InGaZnO₄ (amorphous), O atom (bonded to 3 Ga; 3.64 Å from the defect) at interstitial H (charge -1; as a hydroxyl; nearest metals Ga at 2.3 Å, In at 2.8 Å, In at 2.9 Å, In at 3.2 Å and In at 3.3 Å) by LAK on r2SCAN geometries (remark: such values missed their lab check; a learned potential made the glass; it may ionize in a larger cell; metals trap two of the electrons, and in HSE06 such forms are almost never as stable as charge +1) -> oxygen-17 quadrupolar coupling C_Q 3.60 MHz
amorphous In-Zn oxide (In:Zn = 1:1), O atom (bonded to 3 In and 1 Zn; 3.15 Å from the defect) at interstitial H (charge +1; as a hydroxyl; nearest metals Zn at 2.5 Å, In at 2.6 Å, In at 2.6 Å, Zn at 2.6 Å and Zn at 2.9 Å) by LAK on r2SCAN geometries (remark: such values missed their lab check; a learned potential made the glass; includes a lasting rearrangement of the glass) -> oxygen-17 quadrupolar coupling C_Q -1.96 MHz
amorphous In-Ga-Zn oxide (In:Ga:Zn = 1:1:2), O atom (bonded to 4 Zn at 1.93 to 2.11 Å), defect-free, quenched sample 1 by r²SCAN (remark: such values missed their lab check; a learned potential made the glass) -> oxygen-17 quadrupolar coupling C_Q 2.10 MHz, EFG tensor asymmetry 0.54
amorphous In-Ga-Zn oxide (In:Ga:Zn = 3:1:2), O atom (bonded to 1 In and 2 Ga; to 1 In and 3 Ga without the defect; 2.21 Å from the defect) at an O vacancy holding one H (charge +1; as H on metal; the missing O was bonded to 2 In and 1 Ga; nearest metals In at 2.0 Å, In at 2.4 Å, Ga at 2.4 Å, Ga at 3.2 Å and Zn at 3.5 Å) by LAK on r2SCAN geometries (remark: such values missed their lab check; a learned potential made the glass) -> oxygen-17 quadrupolar coupling C_Q 3.24 MHz